amorphous Ga-Zn oxide (Ga:Zn = 1:5), O atom (bonded to 3 Zn; 3.39 Å from the defect) at an O vacancy holding two H (charge 0; as two H on metals; the missing O was bonded to 4 Zn; nearest metals Zn at 1.7 Å, Zn at 1.8 Å, Zn at 2.8 Å, Zn at 2.9 Å and Zn at 3.7 Å); r²SCAN (remark: such values missed their lab check; a learned potential made the glass); ¹⁷O quadrupolar coupling constant C_Q 2.60 MHz; electric field gradient asymmetry parameter 0.18
a-InGaZnO (In:Ga:Zn = 2:1:1), O atom (bonded to 1 In, 1 Ga and 1 Zn; 3.75 Å from the defect) at an O vacancy (charge +2; the missing O was bonded to 2 In and 2 Zn; nearest metals Zn at 1.8 Å, Zn at 2.1 Å, In at 2.3 Å, In at 2.7 Å and Ga at 3.3 Å); HSE06 on r²SCAN geometries (remark: such values missed their lab check; a learned potential made the glass; includes a lasting rearrangement of the glass); ¹⁷O quadrupolar coupling constant C_Q 5.60 MHz
a-InGaZnO4, O atom (bonded to 3 In and 1 Ga; 2.80 Å from the defect) at interstitial H (charge -1; as H on metal; nearest metals In at 1.7 Å, Ga at 1.9 Å, Ga at 2.9 Å, In at 3.4 Å and In at 3.5 Å); HSE06 on r²SCAN geometries (remark: such values missed their lab check; a learned potential made the glass; usually not the lowest form at this charge); ¹⁷O quadrupolar coupling constant C_Q -2.92 MHz
a-In-Ga-O (cation ratio In:Ga = 2:1), O atom (bonded to 3 In and 1 Ga; 3.04 Å from the defect) at an O vacancy (charge +2; the missing O was bonded to 1 In and 2 Ga; nearest metals Ga at 2.1 Å, In at 2.4 Å, Ga at 2.6 Å, In at 3.3 Å and In at 3.3 Å); r²SCAN (remark: such values missed their lab check; a learned potential made the glass; the sign means little, as η is near 1); ¹⁷O quadrupolar coupling constant C_Q -2.32 MHz; electric field gradient asymmetry parameter 0.94